## HgSe4Zn3 (P-43m, No. 215)
r2SCAN results
ρ_calc: 6.083 g/cm³
average nearest-neighbor distance ⟨dNN⟩: 2.489 Å
lattice parameter a: 5.794 Å
Zn–neighbour distance averaged over the 4 closest atoms: 2.468 Å
Hg–neighbour distance averaged over the 4 closest atoms: 2.642 Å